DFT results

r²SCAN + spin-orbit coupling predicts that Rh₄FeMg₃ in Pmmm, orthorhombic has a magnetic anisotropy constant of 0.046 MJ/m³ and a magnetic anisotropy energy of 0.033 meV per magnetic atom.
r²SCAN predicts that Sr₅Ba in C2/m, monoclinic has a states at the Fermi level per eV per atom of its element (Ba 5d) of 0.40 and a states at the Fermi level per eV per atom of its element (Sr 4d) of 0.24.
r²SCAN+rVV10 shifted to the HSE06 gap predicts that C₂₄H₈O₆ in P2₁/c, monoclinic has a direct absorption at 589 nm of 51 per μm.
r²SCAN + spin-orbit coupling gives CrMnPt2 in Pmmm an orbital moments (spins along c, Mn) of 0.022 μB and an orbital moments (spins along a, Mn) of 0.024 μB.
r²SCAN predicts that Mg₂SeS in I-42d, tetragonal (remark: signs depend on the cell's orientation) has an electrons' part of the Pockels coefficient (r41) of 0.58 pm/V and an electrons' part of the Pockels coefficient (r63) of 0.58 pm/V.
r²SCAN+rVV10 shifted to the HSE06 gap predicts that CuClF₄ in P2/c, monoclinic has a direct absorption at 589 nm of 12 per μm.
r²SCAN + spin-orbit coupling predicts that Pd₁₂MnSc₃ in P4/mmm, tetragonal has a magnetic anisotropy constant of -0.014 MJ/m³ and a magnetic anisotropy energy of -0.022 meV per magnetic atom.
r²SCAN with HSE06 band edges gives interstitial Al in GaAl3P4 in P-43m (in the growth that favours it most) (remark: further charges may be stable) a formation energy with Fermi level at valence band top (charge +1) of 1.63 eV.
r²SCAN predicts that PbBa₂B₆O₁₂ in R-3c, rhombohedral (for T = 300 K) has a four phonon percent of heat carrying phonons scattering of 9 and a tunnelling percent of conductivity of 22.
r²SCAN + spin-orbit coupling predicts that Zn₂YGdAs₂O₂ in P4mm, tetragonal has an orbital moments (spins along c, Gd) of 0.018 μB and an orbital moments (spins along a, Gd) of 0.017 μB.
r²SCAN+rVV10 predicts that CdSnAs₂(100) [I-42d] covered by ZnSnAs₂(100) [I-42d], fit 2 has an interface dipole of 0.10 eV.
r²SCAN gives CaS₂C₂N₂ in C2/c, monoclinic (for T = 300 K) a four phonon percent of heat carrying phonons scattering of 15 and a tunnelling percent of conductivity of 17.
r²SCAN+rVV10 gives InY₅Se₄ in I4/m, tetragonal a lowest plasmon of 12.04 eV and a width of hyperbolic range of 0.00 eV.
r²SCAN gives a neutral vacancy on the Sn sublattice in SnTiO₄ in Cmmm, orthorhombic (μ_Sn at the Sn-rich limit) a formation energy of 9.9 eV.
r²SCAN predicts that the 193Ir Mössbauer parameters of In₂IrRh in P4/mmm, tetragonal has a quadrupole splitting (Ir) of -0.32 mm/s, a field gradient Vzz (Ir) of -2.07 ×10²¹ V/m² and a field gradient's asymmetry (Ir) of 0.00.
r²SCAN gives GaLa₅Ge₂ in I4/mcm, tetragonal a states at the Fermi level of 0.74 per eV per atom.
r²SCAN gives the 193Ir Mössbauer parameters of IrRuZnBa₃O₉ in P-3m1, trigonal a quadrupole splitting (Ir) of -2.13 mm/s, a field gradient Vzz (Ir) of -13.4 ×10²¹ V/m² and a field gradient's asymmetry (Ir) of 0.41.
HSE06 + spin-orbit coupling predicts that n-type carriers in ZnNaAs in P4/nmm, tetragonal has a Seebeck coefficient at 900 K (doping 1e+18 per cm³) of -491 μV/K, a Seebeck coefficient at 900 K (doping 1e+19 per cm³) of -312 μV/K and a Seebeck coefficient at 900 K (doping 1e+20 per cm³) of -184 μV/K.
r²SCAN + spin-orbit coupling gives AlFe in P4/mmm, tetragonal a magnetic anisotropy constant of -0.099 MJ/m³ and a magnetic anisotropy energy of -0.016 meV per magnetic atom.
HSE06 gives a native Si interstitial in SiAs₄Se₈ in F-43m, cubic (remark: further charges may be stable) a transition level above valence band (+4/+2) of 0.55 eV, a transition level below conduction band (+4/+2) of 0.48 eV, a transition level above valence band (+2/+1) of 1.01 eV, a transition level below conduction band (+2/+1) of 0.02 eV, a transition level above valence band (+1/0) of 1.03 eV and a transition level below conduction band (+1/0) of 0.00 eV.
r²SCAN + spin-orbit coupling predicts that Ni₂CoTi₃ in P4/mmm, tetragonal has a magnetic anisotropy constant of -0.019 MJ/m³ and a magnetic anisotropy energy of -0.0093 meV per magnetic atom.
r²SCAN predicts that Hf3NiIr2Zn2Al in Amm2 has a field gradient Vzz (Ir) of 31.6 ×10²¹ V/m² and a field gradient's asymmetry (Ir) of 0.10.
HSE06 + spin-orbit coupling gives electrons in Ba4P2O in Cmce a highest power factor over relaxation time (with a coefficient of at least 100 microvolt per K, 900 K) of 16 ×10¹⁰ W/(m K² s).
r²SCAN + spin-orbit coupling gives PtCoW₂ in I4/mmm, tetragonal a magnetic anisotropy constant of -12.0 MJ/m³ and a magnetic anisotropy energy of -4.3 meV per magnetic atom.
r²SCAN+U shifted to the HSE06 gap gives V₂Sc₂O₇ in C2/m, monoclinic a refractive index at 589 nm of 1.41.
r²SCAN gives ZrIr2In7 in I4/mmm a quadrupole coupling size (Ir) of 95.6 MHz and a highest NQR line (Ir) of 47.8 MHz.
r²SCAN predicts that Sr2NiIr3Ga4 in P-4m2 has a quadrupole coupling size (Ni) of 1.45 MHz and a highest NQR line (Ni) of 0.727 MHz.
HSE06 + spin-orbit coupling predicts that electrons in 10H-SiC in P3m1 has a Seebeck coefficient at 600 K (doping 1e+18 per cm³) of -592 μV/K, a Seebeck coefficient at 600 K (doping 1e+19 per cm³) of -394 μV/K, a Seebeck coefficient at 600 K (doping 1e+20 per cm³) of -204 μV/K and a Seebeck coefficient at 600 K (doping 1e+21 per cm³) of -55 μV/K.
r²SCAN + spin-orbit coupling predicts that Ni₃Fe in Pmmm, orthorhombic has a magnetic anisotropy constant of 0.44 MJ/m³, a magnetic anisotropy energy of 0.030 meV per magnetic atom, a magnetic anisotropy field of 0.83 T, a magnetic hardness parameter of 0.55 and a bound on the energy product of 364 kJ/m³. Measurements on Ni3Fe (Pm-3m) find a magnetic anisotropy constant of -0.0025 MJ/m³ (K1, slowly cooled, atomically ordered).
r²SCAN+rVV10 predicts that BP(100) [F-43m] covered by ThOSe(001) [P4/nmm] has a shortest distance across of 3.33 Å.
HSE06 predicts that AmRb₂O₃ in C2/m, monoclinic has a calculated least direct gap of 2.23 eV.
r²SCAN+rVV10 predicts that BaAg2SiSe4 in I222 has a rms displacement along one axis at 298 K (Ag) of 0.177 Å, a rms displacement along one axis at 298 K (Ba) of 0.118 Å, a rms displacement along one axis at 298 K (Si) of 0.102 Å and a rms displacement along one axis at 298 K (Se) of 0.115 Å.